formula & symmetry & case & method & remark & result \\
\hline
rhombohedral LiTl$_2$TiCl$_6$ & No. 148 & (10$\bar{1}$0) facet, 4.0 Å film & DFT-r2SCAN & - & electron affinity 3.74 eV \\
tetragonal Mg$_3$Y$_2$ & No. 123 & neutral V$_{\mathrm{Mg}}$ (site 4 of 4), 40-atom cell, Y-rich & r²SCAN+SOC & doubtful: it includes the strain energy of another functional's geometry & formation energy 1.54 eV \\
Ga8P3As5 & Cm & neutral P vacancy (site 1 of 3), 32-atom cell, from the pure elements & r²SCAN+D3(BJ) & doubtful: it includes the strain energy of another functional's geometry & formation energy 3.55 eV \\
orthorhombic ordered Ba$_{0.75}$Ca$_{0.25}$Se & No. 65 & Sb$_{\mathrm{Se}}$ (next to 5 Ba and 1 Ca), 1 in 16 & DFT-PBEsol & - & net spin moment of the cell 0.998 μB; largest spin moment on one atom 0.472 μB \\
Mg2NiO4 & Imma & Pt substituting for Ni, 1 in 4 & r²SCAN+rVV10 & - & substitution energy 0.53 eV \\
rhombohedral ordered In$_{0.375}$Ga$_{0.5}$Al$_{0.125}$N & No. 160 & Hg$_{\mathrm{In}}$ (site 2 of 3), 1 in 9 & DFT-r2SCAN & - & substitution energy 3.38 eV \\
orthorhombic WSiGe & No. 38 & - & DFT-r2SCAN & - & formation energy 0.21 eV/atom \\
tetragonal Y$_2$Pt$_2$Bi & No. 127 & La$_{\mathrm{Y}}$, 1 in 12 & DFT-HSE06 & - & density of states within about 0.4 eV of the Fermi level 0.334 states/eV per atom \\
tetragonal Mg$_4$RhNi & No. 97 & neutral V$_{\mathrm{Mg}}$, 24-atom cell, from the pure elements & DFT-r2SCAN & - & formation energy 2.04 eV \\
WSi4C5 & R3m & V substituting for W, 1 in 4 & DFT-PBEsol & - & substitution energy -0.87 eV \\
orthorhombic WIrCo$_2$ & No. 63 & (110) facet, 9.1 Å film & PBEsol+DMFT & - & largest lasting moment of a d shell in the paramagnet 0.636 μB; largest instantaneous moment of a d shell 1.560 μB; mass enhancement of the quasiparticles 1.716 \\
trigonal SrLaAg$_2$Ge$_2$ & No. 164 & neutral V$_{\mathrm{Ag}}$, 24-atom cell, from the pure elements & DFT-PBEsol & - & formation energy 1.18 eV \\
trigonal SrSn$_2$Se$_3$ & No. 164 & As$_{\mathrm{Se}}$ (next to 6 Sn), 1 in 12 & DFT-r2SCAN & doubtful: the moment doesn't fit the electron count, so bands are partly filled on this k-mesh & net spin moment of the cell 0.645 μB; largest spin moment on one atom 0.070 μB \\
cubic NbIr$_3$ & No. 221 & Sb$_{\mathrm{Ir}}$, 1 in 24 & DFT-r2SCAN & - & density of states within about 0.4 eV of the Fermi level 0.377 states/eV per atom \\
tetragonal RuCu$_4$Al$_{10}$ & No. 139 & Cd$_{\mathrm{Al}}$ (site 1 of 3), 1 in 20 & r²SCAN+SOC & doubtful: it includes the strain energy of another functional's geometry & substitution energy 0.81 eV \\
monoclinic CuF$_3$ & No. 12 & sheet, 1 layer & HISS & - & largest spin moment on one atom 1.334 μB \\
tetragonal PdNi$_4$Cu$_4$ & No. 139 & - & MACE-MPA-0 (machine-learned potential) & - & volume 12.0 Å³/atom \\
CaZn & Pm-3m & - & r²SCAN+rVV10 & - & volume 24.0 Å³/atom \\
hexagonal SrAuP & No. 187 & Ba$_{\mathrm{Sr}}$ (site 1 of 2), 1 in 12 & rev-vdW-DF2 & doubtful: it includes the strain energy of another functional's geometry & substitution energy 0.15 eV \\
NbCo4Pt & F-43m & - & DFT-r2SCAN & - & density of states within about 0.4 eV of the Fermi level 1.005 states/eV per atom; spin polarisation near the Fermi level -61.50 %; largest spin moment on one atom 1.889 μB \\
Sr2Ag2ZrS5 & C2/m & (010) surface, 3.9 Å film & DFT-PBEsol & - & computed band gap 2.79 eV \\
orthorhombic Hf$_4$AuSiC$_2$ & No. 38 & - & EV93 & - & density of states within about 0.4 eV of the Fermi level 0.445 states/eV per atom \\
orthorhombic PbO & No. 62 & sheet, 1 layer & DFT-HSE06 & - & ionization potential 5.37 eV \\
trigonal MoN & No. 156 & As$_{\mathrm{N}}$, 1 in 18 & DFT-HSE06 & - & density of states within about 0.4 eV of the Fermi level 0.383 states/eV per atom \\
monoclinic ordered CuAlSe$_{0.5}$Te$_{1.5}$ & No. 5 & - & DFT-HSE06 & - & computed widest gap near the Fermi level 2.053 eV; computed gap between filled and empty levels 2.053 eV \\
monoclinic BaY$_2$SeS$_2$ & No. 12 & - & DFT-r2SCAN & - & formation energy -2.25 eV/atom \\
monoclinic KSnFBr$_2$ & No. 11 & sheet, 2 layers & HSE12s & - & ionization potential 6.44 eV \\
tetragonal MgMo$_2$Rh$_3$ & No. 123 & - & MACE-MPA-0 (machine-learned potential) & - & volume 15.0 Å³/atom \\
orthorhombic Ga & No. 63 & (010) facet, 4.0 Å film & r²SCAN+D3(BJ) & doubtful & density of states within about 0.2 eV of the Fermi level 0.606 states/eV per atom \\
tetragonal YTe$_2$ & No. 129 & (100) facet, 19.7 Å film & WC & doubtful & density of states within about 0.2 eV of the Fermi level 0.247 states/eV per atom \\
tetragonal SrLa$_2$ & No. 139 & - & AM05 & - & formation energy 0.05 eV/atom \\
RhCoP & P4/nmm & neutral P-on-Co antisite, 24-atom cell, from the pure elements & PET-OMat-S (machine-learned potential) & - & formation energy 2.52 eV \\